{"formula": "Ni2CoNaO6", "sg": "C2/m, No. 12", "case": "(010) slab, thickness t = 12.5 Å", "xc": "hybrid DFT (HSE06)", "computed electronic band gap [eV]": 2.2}
{"formula": "HfZrSSe3", "sg": "Cm", "xc": "HSE06@PBE", "computed electronic band gap [eV]": 1.3}